Calculated properties

With vdW-DF-cx, we obtain for the L12 Al3Sc(111) / one sheet of h-BN / L12 Al3Sc(111) junction (listed from the bottom up, matched at 3:16:3 surface cells, each crystal's close-packed rows turned from the last one's by 30° then 30°, the two leads aligned, taking the sheet's zigzag rows) (remark: the same calculation in r2SCAN missed its lab check; an idealized interface) a work of adhesion (between the h-BN and the upper Al3Sc) of 0.38 J/m².